{"formula": "monoclinic HfO₂ (-111) surface after fluorination (18.3 × 10¹⁴ F atoms/cm²)", "case": "surface F atom (bonded to Hf, and to Hf of the adsorbate; 0.5 Å above the adsorbate-free surface's top heavy atom) beside intact adsorbed HfCp(NMe2)3, at a coverage of 0.76/nm²", "xc": "r2SCAN ΔSCF on r2SCAN+rVV10 geometries", "remark": "its lab check passed, but had no case like this; the surface is metastable, as it has a lower form; a bond of the surface opens", "core-level F 1s binding energy (from the vacuum level of the adsorbate-free surface, calibrated to one measured line) [eV]": 692.66}